Simulation summary

Compound; Space group; System; Functional; Remark; Result
cubic copper (Cu); Fm-3m, #225; He–vacancy complex; r2SCAN+rVV10 on rescaled r2SCAN geometries; not checked against measurements; "log10 of the vacancies per host atom needed to trap half of the He (100 °C) -36.2; log10 of the vacancies per host atom needed to trap half of the He (400 °C) -19.9; log10 of the vacancies per host atom needed to trap half of the He (800 °C) -12.4"
β-Ga2O3:Sn (C2/m, [Sn] = 9.5×10²⁰ cm⁻³, on 2.5% of Ga sites); -; periodic array of neutral dopants, site beside 6 O, at the undoped r2SCAN lattice, no spin-orbit coupling; LAK on r2SCAN geometries; the same calculation in HSE06 missed its lab check; calculated change in the band gap on doping (between the host-like band edges) -0.049 eV
gas-phase Mo(CO)4(PF3) fragmentation yielding Mo(CO)3(PF3) and CO; -; -; ωB97M-V//ωB97X-D3(BJ); not checked against measurements; bond dissociation energy at 0 K 1.54 eV
cubic BaBi3; Pm-3m, #221; r2SCAN structure; LAK + Boltzmann transport with a constant mean free path; "the same calculation in r2SCAN missed its lab check; without dispersion, so weakly bound layers or chains may lie too far apart; the lattice has imaginary phonons at 295 K in one or more functionals"; ordinary weak-field Hall coefficient at 295 K (negative if electron-like) 1.35 ×10⁻¹⁰ m³/C
amorphous gallium zinc oxide with an atomic Ga:Zn ratio of 1:1; -; "Ga atom (with a share of the trapped electrons; neighbours O at 1.88, 1.90 and 1.98 Å; nearest metal Zn at 2.33 Å; 4.4 Å from the defect) at interstitial H (charge -1; as a hydroxyl; nearest metals Zn at 2.3 Å, Ga at 2.3 Å, Ga at 2.5 Å, Ga at 3.2 Å and Zn at 3.3 Å)"; HSE06 ΔSCF on r2SCAN geometries; "not checked against measurements; a learned potential made the glass; it may ionize in a larger cell; metals trap two of the electrons, and in HSE06 such forms are almost never as stable as charge +1; includes a lasting rearrangement of the glass; without the cell's charged background, about 0.2 eV higher per unit of positive charge"; core-level Ga 2p binding-energy shift (relative to its element's mean in the defect-free film) -1.00 eV
clean ruthenium (0001) surface; -; "bis(2,4-dimethylpentadienyl)ruthenium adsorbed on a full inhibitor layer of (dimethylamino)trimethylsilane (bound by SiMe3(NMe2) → SiC5H14N* + ½ H2; 1.9 per nm²), 1.57 nm² cell, gas at 10 Pa"; transition-state theory on r2SCAN+rVV10; "not checked against measurements; with estimated vibrations"; log10 of the equilibrium fractional coverage by the intact molecule, ignoring reactions (250 °C) -12.7
4H-silicon carbide; P63mc, #186; interstitial sodium atom, 4H polytype, charge +1, no free-carrier scattering, 1e20 defects/cm³; r2SCAN + T-matrix and Boltzmann transport; "this method missed its lab check on dopants that give free carriers; the defect's scattering is probably a little low"; "mean phonon-defect scattering rate from the force-constant change alone (2 THz) 0.048 ns⁻¹; mean phonon-defect scattering rate from the force-constant change alone (3 THz) 0.25 ns⁻¹; mean phonon-defect scattering rate from the force-constant change alone (4 THz) 0.84 ns⁻¹; mean phonon-defect scattering rate from the force-constant change alone (6 THz) 5.0 ns⁻¹; mean phonon-defect scattering rate from the force-constant change alone (8 THz) 33 ns⁻¹; mean phonon-defect scattering rate from the force-constant change alone (12 THz) 120 ns⁻¹"
gas-phase reaction SiF4 + NH3 → SiF3(NH2) + HF; -; -; PBE0-D3(BJ); "not checked against measurements; the barrier from the reactants' complex may be much higher"; "activation enthalpy at 298 K (one step, from separated reactants) 92.0 kJ/mol; activation entropy at 298 K and 1 bar (one step, from separated reactants) -137 J/(mol K)"
amorphous SiO2 surface with an OH density of 4.1 nm⁻²; -; "reaction O-H* + InCp → O-In* + CpH (InCp = (cyclopentadienyl)indium) at a full inhibitor layer of (dimethylamino)trimethylsilane (bound by SiMe3(NMe2) + H* → SiC3H9* + C2H7N; 2.8 per nm²), less one molecule per cell,, 1.45 nm² cell, gas at 10 Pa"; transition-state theory on r2SCAN+rVV10; "not checked against measurements; one patch of a glass that a learned potential made; the slab has a lower form; with estimated vibrations"; "log10 of the rate constant of desorption of the gaseous product in s⁻¹ (250 °C) 12.1; log10 of the reaction probability per collision (250 °C) -6.2"
the reaction AlHCl2* → AlHCl* + Cl* on Ir(111); -; -; optB88-vdW//rev-vdW-DF2; the same calculation in rev-vdW-DF2 missed its lab check; energy of the transition state relative to the gas-phase reactant -2.63 eV
the aqueous cleavage of the Si-N bond of Si(NH2)2(OH)-N(SiH3)2 (a cluster model of silicon nitride) by F⁻; -; 3 further explicit waters, etchant at 1 mol/L, associative path; ωB97M-V/C-PCM//B3LYP-D4; "this method missed its lab check; the change with temperature is unreliable; ωB97M-V's Si-N barriers are far below those from measured etch rates"; log10 of the Eyring rate per bond in s⁻¹ (80 °C, 1 mol/L of etchant) -1.2
gas-phase reaction HfCl4 + SiH3NHSiH3 → Hf(N(SiH3)2)Cl3 + HCl; -; "second reactant: a molecular model of an imide bridge; surface modeled: silicon nitride"; PW6B95-D3(BJ)//ωB97X-D3(BJ); not checked against measurements; reaction enthalpy at 298 K 53.0 kJ/mol
elementary step CH3* + * → CH2* + H* on C54-TiSi2(111) with Si termination; -; -; RPBE//rev-vdW-DF2; not checked against measurements; reaction energy (each species adsorbed separately) 0.55 eV
Si–N bond rupture in the Si(OSiH3)2(OH)-NHSiH3 cluster model of silicon oxynitride on reaction with H2O in aqueous medium; -; 3 further explicit waters, in pure water, associative path; LC-ωPBE-D3(BJ)/SMD//B3LYP-D4; this method missed its lab check; "Gibbs energy of the reactant complex relative to the separated reactants (25 °C) 11.6 kJ/mol; Gibbs energy of the first transition state relative to the separated reactants (Si-O forms, 25 °C) 51.3 kJ/mol; Gibbs energy of the first intermediate relative to the separated reactants (adduct, 25 °C) 48.8 kJ/mol; Gibbs energy of the second intermediate relative to the separated reactants (adduct, 25 °C) 81.2 kJ/mol; Gibbs energy of the third intermediate relative to the separated reactants (adduct, 25 °C) 23.9 kJ/mol; Gibbs energy of the product complex relative to the separated reactants (25 °C) -13.8 kJ/mol"
amorphous InGaZnO4 of low density (4.75 g/cm³); -; "O atom (bonded to 1 In and 2 Zn; 2.60 Å from the defect) at interstitial H (charge -1; as a hydroxyl; nearest metals Zn at 2.4 Å, Zn at 2.4 Å, Zn at 2.5 Å, Zn at 2.5 Å and Ga at 2.6 Å)"; HSE06 on r2SCAN geometries; "such values missed their lab check; a learned potential made the glass; it may ionize in a larger cell; metals trap two of the electrons, and in HSE06 such forms are almost never as stable as charge +1"; quadrupole coupling C_Q of ¹⁷O 4.00 MHz
the gas-phase reaction WCl5 + Si(OH)2(OSiH3)2 → W(OSi(OH)(OSiH3)2)Cl4 + HCl; -; "second reactant: a molecular model of a geminal silanol; surface modeled: silica"; r2SCAN-D4//ωB97X-D3(BJ); "not checked against measurements; strong spin-orbit coupling is left out"; reaction enthalpy at 298 K -45.9 kJ/mol
gaseous dichlorobis(cyclopentadienyl)titanium (TiCp2Cl2); -; "Cl atom (bonded to Ti; one of 2 alike), isolated molecule"; HSE06 ΔSCF on r2SCAN+rVV10 geometries; -; "core-level Cl 2p3/2 binding energy (from the vacuum level, calibrated to one measured line) 203.75 eV; core-level Cl 2p3/2 binding-energy shift (relative to Cl bonded to H in gaseous HCl) -3.64 eV"
[Al(C2H3O2)3(H2O)3](aq); -; "octahedral, singlet, ligand bound by 3 carboxyl O; ligand, in any protonation state: acetate"; B3LYP-D4/C-PCM with 12 explicit outer waters; -; "mean bond length from Al to the ligand's carboxyl O 1.906 Å; mean bond length from Al to water 1.925 Å; number of hydrogen bonds donated to the outer waters 3; number of hydrogen bonds accepted from the outer waters 5"
gas-phase MoF5(OH) fragmentation yielding MoF5 and OH; -; -; CCSD(T)//ωB97X-D3(BJ); "not checked against measurements; some of this molecule's thresholds have a large triples correction"; bond dissociation energy at 0 K 2.87 eV
cubic carbon (C); Fd-3m, #227; substitutional osmium atom, net spin 1 μB at charge +1 and 0 μB at charge 0; r²SCAN; "one charge would lose its carrier to a band; such values missed their lab check"; "relaxation energy (charge +1, from the geometry of charge 0) 0.05 eV; Huang Rhys factor (charge +1, from the geometry of charge 0) 0.51; effective phonon energy (charge +1, along the +1/0 configuration coordinate) 93 meV; relaxation energy (charge 0, from the geometry of charge +1) 0.05 eV; Huang Rhys factor (charge 0, from the geometry of charge +1) 0.53; effective phonon energy (charge 0, along the +1/0 configuration coordinate) 98 meV"
vapor-phase ligand metathesis of SnCl2 with Al(CH3)3 giving Sn(CH3)Cl and Al(CH3)2Cl; -; -; ωB97M-V//ωB97X-D3(BJ); not checked against measurements; "reaction enthalpy at 298 K -17.3 kJ/mol; Gibbs energy of reaction at 100 °C and 1 bar -21.2 kJ/mol; Gibbs energy of reaction at 200 °C and 1 bar -22.4 kJ/mol; Gibbs energy of reaction at 300 °C and 1 bar -23.7 kJ/mol; Gibbs energy of reaction at 400 °C and 1 bar -25.0 kJ/mol"
N,N'-diisopropylformamidine adsorbed on hydroxylated α-Al2O3(0001), with 15.3 bridging OH per nm²; -; coverage 0.73 per nm², intact; rev-vdW-DF2//r2SCAN+rVV10; not checked against measurements; adsorption energy (negative if bound) -0.96 eV
Cu2O(100) with 5.6 bridging OH/nm² (model of native copper oxide); -; "bis(ethylcyclopentadienyl)ruthenium adsorbed on a full inhibitor layer of aniline (bound by aniline + OH* → C6H6N* + H2O; 4.2 per nm²), less one molecule per cell,, 1.43 nm² cell, gas at 10 Pa"; transition-state theory on optB88-vdW//r2SCAN+rVV10; "not checked against measurements; with estimated vibrations"; log10 of the equilibrium fractional coverage by the intact molecule, ignoring reactions (250 °C) -5.6
subsurface interstitial O under the Si-terminated NbSi2(10-12) surface; -; 1.0 O atoms/nm², most stable site up to 2.15 Å deep; BEEF-vdW on rescaled rev-vdW-DF2 geometries; the same calculation in rev-vdW-DF2 missed its lab check on pure metals; "absorption energy (O taken from gaseous H2O minus H2, negative if exothermic) 0.71 eV; energy relative to O on the surface 2.11 eV"